| Crystal | Space group | System | Functional | Remark | Result |
|---|---|---|---|---|---|
| Bi2 La1 O6 Ti1 | R3, no. 146 | - | PET-OMat-S (machine-learned potential) | - | bulk modulus B 88 GPa |
| MgGeO₃ ilmenite | - | - | PBEsol | - | GH 98.73 GPa; isotropic Young's modulus in the Voigt–Reuss–Hill (VRH) scheme 249.5 GPa; single-crystal elastic constant C11 354.4 GPa; single-crystal elastic constant C12 137.2 GPa; single-crystal elastic constant C13 82.56 GPa |
| Ti2Sn3S10 | C2/m | +0.75% uniaxial strain along [010] | PBE+D3(BJ) | - | unit cell dimension a 21.49 Å; unit-cell parameter b 3.585 Å; lattice constant c 8.535 Å; density 4.059 g/cm^3; nearest-neighbor distance averaged over all atoms 2.473 Å; minimum distance from S to its nearest neighbors 2.323 Å |
| I-AuBr | - | applied [001]–[100] shear of +1.2% | PBE+D3(BJ) | - | calculated bandgap energy 1.73 eV |
| C1 N5 Ti6 | C2/m, no. 12 | (100) biaxial strain, ε = +1.5% | PBE | - | calculated bandgap energy 0.00 eV |
| Mo1 Nb2 P4 Ta1 | P-6m2, no. 187 | with the lattice vectors of W₂TaMoP₄ | revPBE | - | density of states within about 0.4 eV of the Fermi energy 0.324 states/eV per atom |
| S6 Sn1 Y2 Zn1 | P-6m2, no. 187 | - | r2SCAN+rVV10 | doubtful | density of states within about 0.2 eV of the Fermi energy 0.157 states/eV per atom |
| Ag1 O1 | P4₂/mmc, no. 131 | - | LDA | - | density of states within about 0.2 eV of the Fermi energy 0.427 states/eV per atom; average Fermi velocity 3.724 10⁵ m/s |
| Ag2 Cu2 O6 Te1 | C2/m, no. 12 | - | PBEsol | - | density 6.181 g/cm^3; nearest-neighbor distance averaged over all atoms 1.986 Å; unit cell dimension a 5.600 Å; unit-cell parameter b 8.798 Å; lattice constant c 6.184 Å; ∠(a, c) of the conventional cell 92.71 degrees |
| Rb4SnO4 | P-1 | - | PBEsol0 | - | calculated smallest direct gap 4.396 eV |
| As3 Ga6 P1 Sb2 | P1, no. 1 | (001) biaxial strain, ε = +1.5% | PBEsol | - | longest As–X distance (X = first-shell neighbor) 2.511 Å; strain perpendicular to the (001) plane -0.691 % |
| As4 Ge1 Si1 Zn2 | Pc, no. 7 | - | MACE-MPA-0 (machine-learned potential) | - | lowest ω_opt(Γ) (< 0 if imaginary) 58.89 cm-1 |